Calculated properties

* GeCo (Pm-3m), spins ferromagnetic: DFT-PBEsol (remark: doubtful) density of states within about 0.4 eV of the Fermi level 0.645 states/eV per atom, spin polarisation near the Fermi level -26.51 %